Pt3AuB in P-62m, hexagonal
functional: r²SCAN, from the Fermi surface
mean plasma energy ħω_p: 5.45 eV

Cs2Cd6As5 in Imm2, orthorhombic
functional: r²SCAN, from the Fermi surface
mean plasma energy ħω_p: 2.40 eV

LaThP2 in R-3m
functional: r²SCAN, from the Fermi surface
mean plasma energy ħω_p: 4.27 eV

Cs3Zr4Se8 in Pm
functional: r²SCAN+rVV10, from the Fermi surface
mean plasma energy ħω_p: 2.22 eV